Relaxed structures from a DFT study of these cases:
- an O vacancy with added H near the interface of Al-doped HfO2/SiO2 on Si(001)
- an O vacancy near the interface of Al-doped HfO2/SiO2 on Si(001)

They can include metastable forms and reference structures, such as a clean host or a free molecule. Learned potentials proposed many of the starting structures, and made any amorphous part.

A periodic cell (Al4H5Hf30O129Si122, charge +1), relaxed in r2SCAN:
290
Lattice="10.8885 0 0 0 10.8885 0 1.0586 -0.7859 38.2747" pbc="T T T"
O 2.977 2.763 0.118
Si 9.398 9.153 0.303
Si 1.952 1.522 0.384
Si 9.944 4.218 0.464
Si 1.212 6.468 0.531
Si 7.243 6.888 0.534
Si 6.449 0.728 0.561
Si 4.8 9.899 0.64
Si 4.095 3.81 0.667
Si 0.218 2.574 1.664
Si 8.308 10.741 1.698
Si 8.393 5.331 1.836
Si 2.863 5.392 1.84
Si 0.094 8.093 1.755
Si 5.677 8.085 1.819
Si 2.978 10.816 1.779
Si 5.631 2.542 1.857
Si 9.706 1.241 3.034
Si 1.523 3.946 3.149
Si 7.006 3.958 3.143
Si 4.261 6.748 3.148
Si 1.541 9.441 3.066
Si 9.695 6.729 3.211
Si 7.041 9.397 3.211
Si 4.244 1.262 3.258
Si 0.18 -0.092 4.444
Si 8.381 2.604 4.476
Si 0.183 5.332 4.513
Si 5.627 5.348 4.483
Si 2.887 8.099 4.492
Si 5.641 10.769 4.545
Si 2.879 2.637 4.562
Si 8.354 8.055 4.592
Si 1.51 1.257 5.878
Si 7.005 1.271 5.865
Si 4.268 4.008 5.869
Si 9.703 3.98 5.876
Si 1.548 6.71 5.857
Si 6.963 6.691 5.905
Si 4.248 9.429 5.895
Si 9.736 9.448 5.866
Si 2.885 -0.089 7.25
Si 8.36 -0.09 7.219
Si 5.628 2.637 7.218
Si 11.057 2.626 7.249
Si 2.913 5.365 7.225
Si 11.071 8.069 7.222
Si 8.338 5.335 7.254
Si 5.602 8.063 7.259
Si 4.264 1.288 8.598
Si 9.69 1.262 8.603
Si 1.553 4.003 8.587
Si 6.968 3.981 8.612
Si 4.244 6.705 8.622
Si 9.701 6.727 8.606
Si 1.516 9.426 8.599
Si 6.989 9.453 8.585
Si 5.642 -0.066 9.957
Si 11.032 -0.111 9.962
Si 2.899 2.646 9.969
Si 8.32 2.605 9.958
Si 5.613 5.349 9.974
Si 11.091 5.369 9.951
Si 2.873 8.076 9.956
Si 8.329 8.101 9.969
Si 9.709 3.977 11.249
Si 1.518 1.249 11.289
Si 6.95 6.748 11.321
Si 4.252 9.448 11.263
Si 6.989 1.272 11.387
Si 4.265 3.996 11.356
Si 1.532 6.74 11.36
Si 9.661 9.463 11.378
Si 2.914 -0.093 12.626
Si 11.019 2.593 12.623
Si 8.378 5.365 12.574
Si 5.63 2.646 12.74
Si 2.93 5.393 12.708
Si 5.544 8.114 12.681
Si 11.038 8.107 12.72
Si 8.303 -0.092 12.816
Si 1.521 3.976 13.907
Si 4.245 1.246 14.046
Si 7.009 4.101 14.001
Si 9.657 6.718 14.025
Si 1.565 9.458 14.034
Si 9.69 1.305 14.147
Si 6.862 9.427 14.143
Si 4.243 6.752 14.152
Si 10.879 5.113 15.229
Si 7.837 7.597 15.225
Si 0.556 0.234 15.327
Si 2.703 2.497 15.264
Si 6.146 5.892 15.267
Si 8.572 3.022 15.354
Si 2.996 8.272 15.5
Si 5.206 10.522 15.486
O 1.599 1.4 15.806
O 9.755 4.066 15.783
O 4.111 9.384 15.962
H 3.316 3.157 16.446
O 0.799 5.585 16.563
H 8.181 7.918 16.632
O 7.865 2.685 16.798
O 5.913 5.478 16.844
O 11.109 10.398 16.76
O 5.635 0.349 16.892
O 2.29 7.694 16.891
Si 1.163 6.752 17.597
O 10.688 7.565 17.936
O 9.88 1.502 17.975
Si 10.572 0.062 18.163
Si 8.403 2.111 18.202
Si 6.028 0.16 18.447
Si 5.469 5.532 18.372
O 3.94 5.009 18.459
O 7.404 0.967 18.69
O 6.283 9.482 18.739
O 9.499 9.852 18.667
O 1.653 6.041 18.992
O 5.663 6.991 19.041
Si 9.709 8.284 18.994
O 8.218 7.67 19.083
O 0.827 0.213 19.323
O 6.308 4.482 19.255
O 8.526 3.197 19.413
O 4.952 0.764 19.511
Si 6.707 8.138 19.515
Si 2.785 5.035 19.572
O 2.223 3.532 19.952
Si 7.484 4.099 20.252
O 10.45 8.225 20.438
O 8.284 5.412 20.801
Si 0.604 0.696 20.859
O 9.857 1.043 20.996
O 3.399 5.58 20.979
O 6.645 8.344 21.116
O 7.074 0.301 21.333
Si 2.007 2.607 21.289
Hf 5.094 0.902 21.469
O 6.826 3.328 21.537
Si 8.555 0.615 21.841
H 11.334 4.058 21.753
O 0.892 10.366 21.919
O 3.399 2.225 22.083
O 10.571 5.705 22.196
Si 8.947 5.901 22.178
O 1.991 7.936 22.21
O 4.052 10.332 22.158
O 1.094 3.597 22.323
Hf 10.91 8.577 22.257
O 8.849 7.501 22.536
Al 7.578 8.755 22.486
O 8.982 10.018 22.584
Hf 3.173 6.495 22.66
O 8.369 1.574 23.157
O 5.611 1.569 23.406
O 8.252 5.015 23.365
O 4.378 7.804 23.443
Hf 6.983 3.09 23.519
Hf 2.946 9.529 23.536
Al 11.212 5.234 23.77
O 2.004 5.73 24.109
O 6.97 9.106 24.104
O 0.905 8.936 24.229
Hf 3.904 2.109 24.439
O 5.171 3.856 24.392
O 2.665 0.452 24.537
O 10.468 0.874 24.639
Hf 8.758 -0.041 24.672
O 10.372 6.592 24.687
O 10.394 4.075 24.819
O 2.312 3.294 24.955
Hf 5.604 8.063 25.227
O 6.914 6.367 25.334
O 7.595 3.731 25.426
Hf 8.744 5.52 25.448
O 3.987 9.38 25.361
Hf 11.353 2.376 25.487
O 7.693 1.112 25.75
O 4.298 6.327 25.81
Hf 11.045 8.161 25.893
O 9.425 9.441 25.984
Hf 2.558 5.107 26.079
Hf 5.721 4.796 26.165
O 4.357 1.456 26.331
Hf 2.969 -0.155 26.635
O 1.565 1.371 26.85
O 3.968 4.075 27.032
O 1.334 6.672 26.962
O 1.507 9.245 27.049
Hf 8.194 2.454 27.121
O 9.547 7.104 27.113
O 6.433 8.556 27.071
O 10.175 2.248 27.224
O 1.047 4.169 27.171
O 8.818 4.595 27.359
O 6.306 3.253 27.568
O 6.225 5.843 27.921
Hf 8.57 9.077 27.891
Hf 10.567 5.504 28.111
O 8.04 0.132 28.232
O 3.894 8.988 28.164
Hf 4.482 2.381 28.292
O 3.131 0.721 28.541
Hf 1.053 2.446 28.555
Hf 2.073 7.937 28.594
Hf 5.642 7.636 28.739
O 3.599 6.535 28.974
O 10.198 9.346 29.036
O 2.802 3.243 29.224
Hf 7.104 4.631 29.245
O 8.011 2.713 29.337
O 7.653 8.093 29.349
O 5.485 0.832 29.362
O 10.925 3.985 29.528
O 11.563 6.594 29.565
O 5.261 3.811 29.837
O 8.954 5.639 29.833
Hf 3.901 10.263 29.846
Hf 7.46 0.92 29.93
O 1.929 9.38 30.047
O 11.675 1.289 30.233
Hf 3.629 4.958 30.208
O 6.461 6.215 30.489
O 5.09 8.629 30.458
Hf 10.881 10.226 30.67
Al 8.103 6.989 30.786
O 8.958 0.031 30.992
Hf 10.941 5.268 31.117
O 1.991 4.857 31.41
O 3.858 -0.076 31.712
O 6.615 0.313 31.753
O 4.057 6.118 31.777
Al 1.197 2.004 31.856
O 7.497 8.185 32.007
O 9.462 6.512 32.104
O 10.079 9.065 32.24
O 10.902 3.343 32.271
Hf 5.447 7.58 32.274
O 0.928 7.008 32.516
Si 5.188 0.021 32.586
O 11.436 0.487 32.577
O 2.724 2.392 32.574
Hf 7.958 9.981 32.735
Si 10.372 7.614 32.942
O 7.241 3.408 33.11
Hf 2.58 5.986 33.236
O 6.25 6.02 33.245
O 5.701 9.489 33.173
O 3.545 7.969 33.347
O 5.119 1.383 33.419
O 9.133 1.323 33.5
O 4.63 3.909 33.469
Si 3.909 2.447 33.658
Si 6.151 4.507 33.745
Si 10.965 3.61 33.949
Si 10.658 0.82 33.973
Si 8.279 2.648 34.134
O 1.059 4.832 34.104
O 9.427 3.763 34.459
O 10.113 7.887 34.528
O 3.48 -0.474 34.635
O 11.405 2.141 34.553
O 7.611 -0.528 34.658
Si 3.204 8.827 34.704
O 1.618 8.592 34.948
O 10.615 -0.432 34.963
O 3.439 5.83 35.003
O 3.491 2.077 35.19
O 6.547 4.491 35.292
O 7.513 1.987 35.375
Si 11.012 8.939 35.448
Si 7.074 0.474 35.827
Si 3.868 0.609 35.821
O 4.03 8.184 35.927
O 5.462 0.445 36.099
Si 3.885 6.61 36.335
Si 6.357 4.906 36.824
O 5.292 6.11 36.932
O 10.879 8.848 37.038
O 2.9 0.225 37.074
O 7.826 0.188 37.225
O 7.748 5.403 37.439
H 10.349 2.887 37.518
O 2.783 6.492 37.49
H 5.589 8.806 37.493
O 5.849 3.595 37.588
O 1.229 4.547 38.244
O 9.364 7.207 38.246

A periodic cell (Al4H5Hf30O129Si122, charge +1), relaxed in r2SCAN:
290
Lattice="10.8885 0 0 0 10.8885 0 1.0586 -0.7859 38.2747" pbc="T T T"
O 2.98 2.776 0.117
Si 9.396 9.175 0.294
Si 1.951 1.538 0.385
Si 9.947 4.231 0.461
Si 1.21 6.484 0.522
Si 7.25 6.907 0.542
Si 6.454 0.753 0.556
Si 4.094 3.836 0.646
Si 4.81 9.918 0.632
Si 0.219 2.588 1.664
Si 0.093 8.109 1.746
Si 8.308 10.756 1.695
Si 5.632 2.568 1.843
Si 8.4 5.345 1.836
Si 2.863 5.408 1.832
Si 5.681 8.103 1.818
Si 2.982 10.827 1.771
Si 9.711 1.248 3.031
Si 1.529 3.956 3.144
Si 7.012 3.967 3.139
Si 4.266 6.757 3.142
Si 1.547 9.447 3.059
Si 4.25 1.276 3.246
Si 9.703 6.74 3.208
Si 7.046 9.409 3.21
Si 0.185 -0.09 4.439
Si 8.383 2.607 4.472
Si 0.187 5.338 4.51
Si 5.629 5.352 4.478
Si 2.889 8.102 4.486
Si 5.642 10.779 4.539
Si 2.882 2.641 4.556
Si 8.356 8.06 4.588
Si 1.515 1.256 5.873
Si 7.01 1.27 5.861
Si 4.274 4.007 5.865
Si 9.708 3.979 5.871
Si 1.554 6.709 5.854
Si 6.967 6.691 5.901
Si 4.252 9.43 5.887
Si 9.742 9.446 5.863
Si 2.887 -0.095 7.245
Si 8.363 -0.096 7.215
Si 5.631 2.632 7.214
Si 11.058 2.62 7.245
Si 8.34 5.328 7.249
Si 2.916 5.358 7.222
Si 11.073 8.062 7.218
Si 5.603 8.059 7.254
Si 4.269 1.278 8.592
Si 9.694 1.251 8.601
Si 1.557 3.992 8.583
Si 6.973 3.97 8.609
Si 4.248 6.695 8.618
Si 9.705 6.714 8.602
Si 1.52 9.415 8.595
Si 6.994 9.441 8.581
Si 11.09 5.351 9.949
Si 5.645 -0.081 9.951
Si 11.033 -0.128 9.958
Si 2.902 2.629 9.964
Si 8.322 2.59 9.958
Si 5.616 5.333 9.97
Si 2.872 8.059 9.953
Si 8.331 8.083 9.965
Si 1.523 1.228 11.283
Si 9.712 3.956 11.252
Si 6.957 6.725 11.319
Si 4.257 9.429 11.255
Si 6.992 1.25 11.385
Si 4.269 3.975 11.351
Si 1.531 6.719 11.357
Si 9.664 9.44 11.375
Si 2.915 -0.119 12.618
Si 11.023 2.564 12.622
Si 8.379 5.34 12.582
Si 5.631 2.621 12.737
Si 2.928 5.366 12.701
Si 5.546 8.087 12.669
Si 11.033 8.079 12.721
Si 8.305 -0.121 12.814
Si 1.525 3.945 13.907
Si 4.245 1.217 14.04
Si 7.013 4.065 14.006
Si 9.659 6.689 14.039
Si 1.573 9.424 14.026
Si 9.703 1.265 14.145
Si 4.246 6.724 14.136
Si 6.865 9.389 14.136
Si 10.885 5.078 15.237
Si 7.827 7.557 15.235
Si 0.569 0.188 15.331
Si 2.704 2.463 15.266
Si 8.584 2.978 15.348
Si 6.128 5.849 15.268
Si 2.998 8.232 15.495
Si 5.206 10.483 15.467
O 1.602 1.363 15.808
O 9.756 4.032 15.782
O 4.11 9.351 15.953
H 3.318 3.123 16.447
O 0.811 5.53 16.575
H 8.17 7.892 16.64
O 7.893 2.607 16.79
O 5.822 5.419 16.827
O 11.149 10.323 16.758
O 5.648 0.31 16.869
O 2.299 7.645 16.886
Si 1.185 6.696 17.608
O 9.919 1.412 17.955
O 10.704 7.498 17.959
Si 10.61 -0.025 18.167
Si 8.441 2.013 18.181
Si 6.05 0.09 18.415
Si 5.466 5.453 18.379
O 3.964 4.891 18.572
O 7.439 0.868 18.663
O 6.282 9.404 18.687
O 9.519 9.777 18.665
O 1.69 6.001 19.002
O 5.658 6.919 19.033
Si 9.715 8.213 19.007
O 8.219 7.606 19.087
O 6.4 4.434 19.2
O 0.854 0.106 19.336
O 8.573 3.083 19.399
O 4.983 0.693 19.485
Si 6.7 8.073 19.485
Si 2.773 4.98 19.646
O 2.188 3.507 20.055
Si 7.545 4.012 20.213
O 10.434 8.146 20.465
O 8.391 5.307 20.746
Si 0.652 0.583 20.881
O 9.901 0.946 21.021
O 3.366 5.577 21.051
O 6.614 8.299 21.084
O 7.101 0.249 21.339
Hf 5.105 0.864 21.434
Si 1.973 2.533 21.364
O 6.844 3.236 21.482
Si 8.593 0.526 21.848
O 0.931 10.233 21.935
O 3.454 2.166 22.066
Si 8.994 5.82 22.139
O 4.032 10.319 22.134
O 10.622 5.797 22.29
O 2.005 7.867 22.342
Hf 10.898 8.404 22.299
Al 7.571 8.69 22.433
O 1.107 3.288 22.5
O 8.782 7.396 22.541
O 8.989 9.909 22.557
Hf 3.253 6.451 22.753
O 8.381 1.454 23.202
O 8.265 4.858 23.249
O 5.613 1.481 23.413
Al 11.448 4.672 23.368
O 4.442 7.864 23.384
Hf 6.96 2.993 23.47
Hf 2.905 9.527 23.486
O 1.962 5.609 24.042
O 6.999 9.145 24.076
O 5.152 3.826 24.321
O 0.793 9.028 24.253
H 11.109 -0.095 24.406
Hf 3.872 2.094 24.372
O 2.567 0.465 24.525
Hf 8.448 -0.24 24.645
O 10.479 0.644 24.565
O 10.431 3.997 24.667
O 2.292 3.255 25
O 10.176 6.672 24.972
Hf 8.753 5.341 25.238
O 6.911 6.308 25.232
Hf 5.555 8.019 25.208
O 3.938 9.378 25.328
Hf 11.355 2.315 25.415
O 7.573 3.576 25.374
O 4.27 6.323 25.649
O 7.566 0.984 25.77
Hf 2.49 5.12 26.038
Hf 10.991 8.193 25.958
O 9.343 9.497 26.004
Hf 5.716 4.793 26.093
O 4.322 1.486 26.291
Hf 2.965 -0.14 26.64
O 1.491 1.377 26.866
O 1.376 6.718 26.947
O 10.092 2.297 27.048
O 3.95 4.139 26.989
O 6.35 8.582 27.004
Hf 8.117 2.332 27.13
O 0.982 4.21 27.126
O 1.49 9.311 27.081
O 8.811 4.776 27.249
O 6.298 3.304 27.531
O 9.777 7.498 27.563
O 6.162 5.913 27.843
Hf 8.671 9.225 27.989
Hf 10.515 5.619 28.084
O 3.878 9.088 28.153
O 8.04 0.36 28.252
Hf 4.459 2.448 28.258
O 3.14 0.793 28.521
Hf 1.026 2.554 28.527
Hf 2.063 8.01 28.606
Hf 5.63 7.718 28.708
O 3.611 6.63 28.957
O 10.224 9.702 29.081
O 2.772 3.325 29.174
Hf 7.084 4.734 29.171
O 8.001 2.841 29.334
O 7.627 8.241 29.345
O 5.485 0.943 29.379
O 10.889 4.078 29.495
O 11.612 6.651 29.587
O 5.237 3.907 29.786
O 8.933 5.741 29.784
Hf 3.901 -0.537 29.852
Hf 7.454 1.071 29.997
O 1.93 9.471 30.067
Hf 3.61 5.043 30.18
O 11.698 1.443 30.261
O 6.452 6.311 30.422
O 5.067 8.707 30.446
Hf 10.937 -0.494 30.744
Al 8.089 7.082 30.754
O 8.95 0.169 31.051
Hf 10.944 5.362 31.092
O 1.986 4.893 31.411
O 3.845 0.004 31.723
O 6.592 0.381 31.772
O 4.044 6.186 31.755
Al 1.201 2.152 31.885
O 7.487 8.264 31.989
O 9.463 6.614 32.061
O 10.09 9.163 32.241
O 10.883 3.457 32.305
Hf 5.433 7.657 32.254
O 0.926 7.07 32.511
Si 5.169 0.083 32.608
O 11.449 0.623 32.611
O 2.731 2.485 32.609
Hf 7.958 10.056 32.73
Si 10.374 7.7 32.923
O 7.249 3.47 33.117
Hf 2.578 6.042 33.235
O 6.256 6.082 33.197
O 5.684 9.545 33.179
O 3.54 8.024 33.347
O 5.115 1.444 33.444
O 9.142 1.418 33.545
O 4.643 3.975 33.486
Si 3.917 2.52 33.689
Si 6.161 4.581 33.734
Si 10.665 0.926 34.014
Si 10.949 3.717 33.985
O 1.055 4.928 34.14
Si 8.276 2.732 34.168
O 9.412 3.86 34.5
O 10.106 7.97 34.509
O 3.485 -0.419 34.635
O 11.4 2.251 34.595
O 7.607 -0.45 34.651
Si 3.201 8.882 34.707
O 1.613 8.654 34.943
O 10.636 -0.35 34.977
O 3.457 5.885 34.991
O 3.494 2.135 35.216
O 6.568 4.587 35.279
O 7.498 2.062 35.399
Si 11.009 9.007 35.443
Si 7.072 0.538 35.833
Si 3.869 0.658 35.831
O 4.017 8.234 35.935
O 5.462 0.493 36.111
Si 3.886 6.656 36.333
Si 6.35 4.95 36.821
O 5.294 6.164 36.936
O 10.866 8.888 37.031
O 2.893 0.252 37.071
O 7.832 0.229 37.222
H 10.349 2.898 37.517
O 5.813 3.629 37.55
O 7.741 5.412 37.459
O 2.777 6.511 37.479
H 5.607 8.826 37.484
O 1.232 4.559 38.236
O 9.368 7.221 38.237

A periodic cell (Al4H5Hf30O129Si122, charge +1), relaxed in r2SCAN:
290
Lattice="10.8885 0 0 0 10.8885 0 1.0586 -0.7859 38.2747" pbc="T T T"
O 2.978 2.79 0.13
Si 9.403 9.183 0.309
Si 1.955 1.547 0.396
Si 9.945 4.242 0.467
Si 1.212 6.491 0.533
Si 6.461 0.761 0.581
Si 7.256 6.917 0.553
Si 4.813 9.931 0.644
Si 4.098 3.839 0.669
Si 0.217 2.598 1.667
Si 8.313 10.762 1.712
Si 2.862 5.416 1.844
Si 8.402 5.356 1.847
Si 0.096 8.116 1.757
Si 5.68 8.112 1.824
Si 2.983 10.838 1.781
Si 5.632 2.573 1.864
Si 9.71 1.264 3.039
Si 7.009 3.983 3.147
Si 4.262 6.772 3.147
Si 1.544 9.462 3.065
Si 1.524 3.967 3.151
Si 9.702 6.752 3.217
Si 7.043 9.418 3.218
Si 4.245 1.285 3.26
Si 0.182 -0.074 4.442
Si 8.38 2.623 4.476
Si 0.184 5.35 4.516
Si 5.625 5.369 4.482
Si 2.886 8.118 4.489
Si 5.639 10.789 4.546
Si 2.876 2.654 4.562
Si 8.353 8.072 4.595
Si 1.507 1.272 5.877
Si 7.003 1.289 5.862
Si 4.266 4.025 5.865
Si 9.7 3.996 5.875
Si 1.548 6.728 5.854
Si 6.96 6.707 5.904
Si 4.245 9.446 5.891
Si 9.735 9.466 5.863
Si 2.878 -0.078 7.245
Si 8.356 -0.075 7.213
Si 11.049 2.638 7.245
Si 5.623 2.651 7.211
Si 2.909 5.38 7.22
Si 11.066 8.082 7.215
Si 8.331 5.346 7.25
Si 5.594 8.077 7.254
Si 4.257 1.3 8.586
Si 9.683 1.273 8.6
Si 1.546 4.017 8.575
Si 6.96 3.991 8.606
Si 4.237 6.717 8.618
Si 9.695 6.738 8.595
Si 1.509 9.434 8.594
Si 6.982 9.466 8.573
Si 5.632 -0.057 9.941
Si 11.079 5.376 9.938
Si 11.023 -0.105 9.953
Si 8.308 2.613 9.954
Si 2.891 2.658 9.951
Si 5.603 5.354 9.968
Si 2.86 8.079 9.951
Si 8.318 8.108 9.952
Si 9.698 3.988 11.239
Si 4.244 9.456 11.244
Si 1.51 1.264 11.267
Si 4.25 4 11.346
Si 6.945 6.754 11.306
Si 6.971 1.278 11.375
Si 1.518 6.737 11.352
Si 9.647 9.463 11.361
Si 2.907 -0.076 12.595
Si 11.009 2.6 12.606
Si 8.368 5.375 12.568
Si 5.611 2.651 12.731
Si 2.907 5.383 12.704
Si 5.531 8.111 12.655
Si 11.015 8.099 12.703
Si 8.287 -0.093 12.792
Si 1.502 3.963 13.918
Si 4.228 1.248 14.038
Si 6.99 4.11 13.985
Si 9.647 6.714 14.035
Si 1.548 9.471 13.975
Si 9.672 1.309 14.111
Si 4.226 6.752 14.125
Si 6.852 9.418 14.113
Si 10.858 5.098 15.245
Si 7.814 7.595 15.219
Si 0.518 0.212 15.285
Si 2.667 2.464 15.274
Si 8.549 3.013 15.324
Si 6.118 5.892 15.259
Si 2.968 8.289 15.433
Si 5.199 10.507 15.446
O 1.567 1.356 15.808
O 9.724 4.054 15.792
O 4.091 9.383 15.917
H 3.273 3.113 16.465
O 0.785 5.565 16.583
H 8.144 7.938 16.622
O 7.811 2.625 16.74
O 11.016 10.325 16.679
O 5.855 5.468 16.831
O 2.219 7.739 16.806
O 5.651 0.296 16.861
Si 1.127 6.797 17.551
O 9.81 1.42 17.904
O 10.625 7.555 17.893
Si 10.47 -0.034 18.085
Si 8.352 2.063 18.148
Si 6.009 0.086 18.419
Si 5.414 5.5 18.36
O 3.892 4.949 18.453
O 9.384 9.777 18.607
O 7.341 0.956 18.698
O 6.305 9.416 18.711
O 1.686 6.206 18.97
O 5.571 6.961 19.04
Si 9.633 8.22 18.972
O 8.161 7.561 19.059
O 0.72 0.087 19.25
O 6.295 4.487 19.244
O 8.517 3.176 19.319
O 4.895 0.618 19.469
Si 2.677 5.051 19.502
Si 6.668 8.066 19.502
O 1.902 3.623 19.728
Si 7.499 4.06 20.197
O 10.365 8.171 20.422
Si 11.373 0.616 20.765
O 8.357 5.333 20.755
O 9.744 0.975 20.942
Si 1.766 2.619 21.012
O 3.321 5.396 20.974
O 6.621 8.257 21.109
O 7.003 0.179 21.327
H 3.887 3.2 21.297
Hf 5.055 0.747 21.426
O 3.454 2.33 21.384
O 6.813 3.251 21.451
Si 8.487 0.504 21.83
O 0.787 10.34 21.866
O 1.975 7.931 22.129
Si 9.005 5.797 22.151
Hf 10.908 8.52 22.229
O 3.911 10.294 22.15
O 1.178 3.338 22.304
O 10.617 5.699 22.298
Al 7.572 8.629 22.482
O 8.944 9.915 22.548
Hf 3.13 6.494 22.587
O 8.832 7.379 22.57
O 8.251 1.439 23.158
O 8.231 4.835 23.244
O 5.367 1.607 23.346
Al 11.494 4.588 23.345
Hf 6.908 3.017 23.439
O 4.326 7.76 23.468
Hf 2.941 9.499 23.65
O 1.997 5.607 23.984
O 6.968 9.042 24.092
O 0.935 8.872 24.224
O 5.212 3.868 24.348
O 2.796 0.447 24.644
O 10.451 3.923 24.618
Hf 8.662 -0.17 24.667
O 10.397 0.755 24.651
Hf 3.979 2.169 24.836
O 2.241 3.22 24.866
O 10.231 6.563 25.116
Hf 8.796 5.243 25.234
O 6.957 6.249 25.274
Hf 5.627 7.968 25.25
O 7.594 3.497 25.382
O 3.99 9.283 25.434
Hf 11.316 2.242 25.475
O 7.619 0.924 25.809
O 4.31 6.244 25.824
Hf 2.532 5.077 25.977
Hf 11.049 8.16 25.96
O 9.389 9.408 26.012
Hf 5.777 4.767 26.156
O 4.532 1.272 26.53
O 3.971 3.812 26.727
Hf 3.026 -0.229 26.757
O 1.631 1.383 26.866
O 1.462 6.678 26.954
O 6.396 8.515 27.048
O 1.044 4.179 27.107
O 1.519 9.27 27.127
O 10.154 2.247 27.192
Hf 8.155 2.27 27.16
O 8.857 4.728 27.26
O 6.35 3.268 27.596
O 9.888 7.491 27.638
O 6.195 5.856 27.91
Hf 8.723 9.182 27.998
Hf 10.578 5.578 28.062
O 3.907 9.075 28.208
O 8.051 0.316 28.289
Hf 4.528 2.382 28.382
Hf 1.102 2.515 28.539
Hf 2.101 7.942 28.631
O 3.121 0.782 28.654
Hf 5.682 7.676 28.757
O 3.667 6.587 28.999
O 10.25 9.737 29.096
O 2.846 3.366 29.152
Hf 7.148 4.685 29.228
O 8.041 2.794 29.397
O 7.683 8.2 29.371
O 5.504 0.893 29.47
O 10.962 4.061 29.494
O 11.667 6.613 29.601
O 8.977 5.695 29.818
Hf 3.9 -0.589 29.935
O 5.289 3.861 29.852
Hf 7.496 1.021 30.042
O 1.951 9.413 30.111
Hf 3.668 5.02 30.245
O 0.851 1.435 30.29
O 6.496 6.277 30.464
O 5.107 8.668 30.491
Hf 10.975 -0.51 30.765
Al 8.133 7.052 30.786
O 8.989 0.145 31.104
Hf 10.983 5.335 31.093
O 2.03 4.87 31.445
O 3.878 -0.053 31.803
O 6.633 0.339 31.824
O 4.087 6.174 31.81
Al 1.233 2.139 31.912
O 7.529 8.242 32.021
O 9.506 6.59 32.079
O 10.92 3.448 32.332
Hf 5.476 7.641 32.303
O 10.134 9.139 32.261
O 0.965 7.05 32.534
O 11.482 0.611 32.637
O 2.775 2.459 32.616
Si 5.214 0.049 32.668
Hf 8.008 10.027 32.775
Si 10.414 7.678 32.941
O 7.285 3.461 33.144
O 6.303 6.067 33.236
O 5.731 9.513 33.244
Hf 2.609 6.029 33.268
O 3.569 8.015 33.379
O 5.159 1.429 33.474
O 4.677 3.96 33.494
O 9.176 1.412 33.574
Si 3.955 2.503 33.703
Si 6.193 4.565 33.759
Si 10.698 0.917 34.037
Si 10.984 3.707 34.013
Si 8.312 2.724 34.194
O 1.095 4.912 34.179
O 9.447 3.852 34.528
O 10.138 7.953 34.528
O 11.436 2.24 34.62
O 7.645 -0.456 34.691
O 3.521 -0.427 34.662
Si 3.231 8.876 34.733
O 10.658 -0.362 34.994
O 3.498 5.871 35.02
O 1.643 8.649 34.971
O 3.524 2.13 35.23
O 6.574 4.566 35.309
O 7.53 2.06 35.426
Si 11.035 8.997 35.461
Si 7.101 0.539 35.861
Si 3.896 0.657 35.852
O 4.045 8.228 35.963
O 5.489 0.495 36.141
Si 3.911 6.651 36.361
Si 6.367 4.945 36.847
O 5.312 6.157 36.977
O 10.885 8.887 37.049
O 2.91 0.254 37.086
O 7.856 0.238 37.254
H 10.344 2.913 37.523
O 7.763 5.414 37.469
O 2.788 6.516 37.495
H 5.616 8.844 37.496
O 5.84 3.625 37.584
O 1.23 4.57 38.245
O 9.369 7.236 38.252
